rubidium hexaiodopalladate(IV) (No. 87), neutral I vacancy (5-fold site), 36-site supercell by vdW-DF-cx => theoretical highest occupied to lowest unoccupied eigenvalue gap 0.043 eV
baria (No. 136), Ba-site Y, 1/16 substitution by r²SCAN => a-axis lattice constant 7.050 Å, c lattice constant 4.295 Å, average nearest-neighbor distance at the 4-coordinate dopant site 2.170 Å, relative change in mean atomic volume -1.445 %
indium monobismuthide (No. 129), In-site Lu, 6.25% Lu substitution by r²SCAN (remark: doubtful: it relaxed to a cell whose proportions differ from the given one's by over 8%) => DOS within ~0.4 eV of EF 0.298 states/eV per atom
Ir₅Mn(010) (No. 65), 11.4 Å slab by r²SCAN => DOS within ~0.2 eV of EF 1.025 states/eV per atom, spin polarization near EF 22.09 %, highest spin moment of any atom 3.159 μB